Simulation summary

At the r²SCAN+rVV10 level, the etch step (*O)3Si(CH3) + HF(g) + HF(g) → (*O)2SiF(CH3) + *OH + HF(g) (HF breaking the Si-O back bond, with a second HF as the proton's relay) on (101) α-cristobalite SiO₂ bearing 4.9 CH₃ groups bonded to Si per nm² (1.63 nm² cell) (remark: this method missed its lab check on barriers; a higher saddle may lie on the way; the saddle covers only a later part of the step) shows a barrier height ΔE‡ above the adsorbed pre-reaction complex of 1.32 eV and a transition-state energy relative to the separated reactants of 0.35 eV.
At the HSE06-D3(BJ)//r²SCAN+rVV10 level, the etch step (*Ge)(*GeH)2GeH + NH3(g) → (*GeH)2GeH(NH2) + *GeH (NH3 breaking the Ge-Ge back bond) on (110)-oriented germanium in which every top surface atom carries one H atom (1.36 nm² cell) (remark: r2SCAN+rVV10 missed its lab check on barriers) shows a barrier height ΔE‡ above the adsorbed pre-reaction complex of 1.48 eV, a transition-state energy relative to the separated reactants of 1.32 eV, a ΔE‡_rev of 0.38 eV and a ΔE‡_overall (maximum of Ej − Ei with state j after state i) of 1.48 eV.
At the HSE06-D3(BJ)//r²SCAN+rVV10 level, the etch step (*N)2(*NH)SiF + HF(g) + H2O(g) → (*N)2SiF2···*NH2 + H2O(g) (HF adding across the Si-N back bond (to *NH), with H2O as the proton's relay; biaxially strained by -2%) on β-Si3N4(0001) with 6.0 NH2 and 6.0 NH per nm² (1.44 nm² cell) (remark: r2SCAN+rVV10 missed its lab check on barriers; other bonds change too) shows a barrier height ΔE‡ above the adsorbed pre-reaction complex of 1.42 eV, a transition-state energy relative to the separated reactants of 0.13 eV, a reverse energy barrier ΔE‡ relative to an intermediate of 0.79 eV and an effective barrier (largest energy rise from an earlier to a later state along the pathway, including desorption) of 1.60 eV.
According to HSE06-D3(BJ)//r²SCAN+rVV10, the reaction Si-H* + Ta(NMe2)5 → Si-NMe2* + TaH(NMe2)4 (ligand's swap with surface hydrogen) on H-saturated Si(100)-2×1 (two H per dimer, one on each Si) (1.18 nm² cell) (remark: not checked against measurements) has an intrinsic activation energy (adsorbed state to transition state) of 1.29 eV, a transition-state energy relative to the separated reactants of 0.34 eV, an activation barrier for the reverse reaction, starting from the adsorbed products of 0.36 eV and an effective barrier with desorption included (largest climb from any state to a later one along the reaction path) of 1.29 eV.